Computed values

KSn2Cl5 (space group I4/mcm), indium at the tin position, 25% In; r²SCAN; total spin magnetic moment of the cell: 1 μ_B; maximum site-projected spin moment: 0.270 μ_B
In5P2AsSb2 (space group Cm), neutral vacant indium site (next to 1 As and 3 Sb), 30-atom cell; GGA-PBEsol (remark: doubtful: the moment doesn't fit the electron count, so bands are partly filled on this k-mesh); total spin magnetic moment of the cell: 0.536 μ_B; maximum site-projected spin moment: 0.060 μ_B
MgZnO2 (space group P3m1), nitrogen at the oxygen position (next to 3 Mg and 1 Zn), 1 in 16; GGA-PBE; total spin magnetic moment of the cell: 1 μ_B
wurtzite aluminum nitride (space group P6_3mc), lead at the aluminum position, under +1% of biaxial strain in the (0001) plane, 4.17% Pb; PBE+rVV10L; total spin magnetic moment of the cell: 0.983 μ_B; maximum site-projected spin moment: 0.150 μ_B
Li4PbSe2I2 (space group P4/mmm), sulfur at the iodine position (8-fold site), 25% S; RPBE; total spin magnetic moment of the cell: 1 μ_B; maximum site-projected spin moment: 0.119 μ_B
BiSbSe3, zirconium at the bismuth position in a sheet, 1 in 7; GGA-PBE (remark: doubtful); total spin magnetic moment of the cell: 0.226 μ_B; maximum site-projected spin moment: 0.056 μ_B
GeSiO4 (space group I4_1md), bismuth at the germanium position, 1 in 6; LDA (remark: doubtful); total spin magnetic moment of the cell: 0.232 μ_B; maximum site-projected spin moment: 0.063 μ_B
Cd2HgZnS4 (space group P3m1), silver at the mercury position, 1 in 4; GGA-PBE (remark: doubtful: the moment doesn't fit the electron count, so bands are partly filled on this k-mesh); total spin magnetic moment of the cell: 0.556 μ_B; maximum site-projected spin moment: 0.111 μ_B
In2B3N5 (space group Imm2), carbon at the nitrogen position (site 1 of 3), 10% C; r²SCAN (remark: doubtful: the moment doesn't fit the electron count, so bands are partly filled on this k-mesh); total spin magnetic moment of the cell: 0.670 μ_B; maximum site-projected spin moment: 0.135 μ_B
LiScBi2O7 (space group C2), nitrogen at the oxygen position (site 3 of 4), 14.3% N; WC; total spin magnetic moment of the cell: 1 μ_B; maximum site-projected spin moment: 0.853 μ_B
Zn5S4Se (space group I-4), gallium at the zinc position (next to 4 S), 1 in 15; vdW-DF-cx; total spin magnetic moment of the cell: 0.926 μ_B; maximum site-projected spin moment: 0.281 μ_B
In2NP (space group P3m1), C substituting for N, 1 in 9; HSE (remark: doubtful); total spin magnetic moment of the cell: 1 μ_B
ZnSiN2 (zinc silicon nitride) (space group P3m1), silver at the zinc position, 25% Ag; GGA-PBEsol (remark: doubtful); total spin magnetic moment of the cell: 0.127 μ_B; maximum site-projected spin moment: 0.022 μ_B
GaAl3N4 (space group P3m1), neutral vacant aluminum site (site 1 of 3), 32-atom cell; r²SCAN; total spin magnetic moment of the cell: 3 μ_B; maximum site-projected spin moment: 0.505 μ_B
InGaO3 (space group R32), neutral vacant indium site, 40-atom cell; GGA-PBEsol; total spin magnetic moment of the cell: 2.999 μ_B; maximum site-projected spin moment: 0.394 μ_B
Ba2ZrTiO6 (space group Amm2), neutral Zr-on-Ba antisite, 30-atom cell; GGA-PBEsol (remark: doubtful: the moment doesn't fit the electron count, so bands are partly filled on this k-mesh); total spin magnetic moment of the cell: 0.765 μ_B; maximum site-projected spin moment: 0.417 μ_B